Computed values

* diamond cubic silicon (space group Fd-3m, #227), Sb_Si-Au_Si associate, total magnetic moment 2 μB for q = 0 and 1 μB for q = -1: HSE06 (remark: the spin is unsure; such barriers missed their lab check, and real ones can be far lower) activation barrier for capture of an electron at charge 0, Marcus model 0.07 eV, Marcus-theory energy barrier to hole capture, initial charge -1 0.57 eV
* m-hafnium oxide, Va_Hf, spin magnetic moments of 0 and 1 μB in charge states -2 and -3, respectively, metastable in charge state -3: DD-r2SCAN (remark: one charge is never the lowest (negative U); a lower electronic state was found; the carrier changes its orbital on the way; one vibration describes it poorly; such barriers missed their lab check, and real ones can be far lower) activation barrier for capture of an electron at charge -2, Marcus model 0.01 eV
* 4H-silicon carbide, B_i, total magnetic moment 1 μB for q = +2 and 0 μB for q = +1: r²SCAN (remark: other motions may carry the capture; such barriers missed their lab check, and real ones can be far lower) activation barrier for capture of an electron at charge +2, Marcus model 0.42 eV
* low quartz (silica), Pd_Si, spin magnetic moments of 1 and 0 μB in charge states -1 and -2, respectively, metastable in charge state -2: HISS (remark: a lower electronic state was found; other motions may carry the capture; one vibration describes it poorly; a lower state was found; such barriers missed their lab check, and real ones can be far lower) activation barrier for capture of an electron at charge -1, Marcus model 0.69 eV
* wurtzite gallium nitride, Ir_Ga, total magnetic moment 1 μB for q = +1 and 2 μB for q = 0: HISS (remark: the carrier changes its orbital on the way; such barriers missed their lab check, and real ones can be far lower) activation barrier for capture of an electron at charge +1, Marcus model 0.58 eV, Marcus-theory energy barrier to hole capture, initial charge 0 0.78 eV
* β-Si3N4 (space group P63/m), Sb on N's site, on the N site with 3 Si neighbours at a mean 1.74 Å, net spin 0 μB at charge 0 and 1 μB at charge -1: HSE06 (remark: it has rearranged away from the named sites; one charge is never the lowest (negative U); the carrier changes its orbital on the way; such barriers missed their lab check, and real ones can be far lower) activation barrier for capture of an electron at charge 0, Marcus model 0.05 eV, Marcus-theory energy barrier to hole capture, initial charge -1 2.30 eV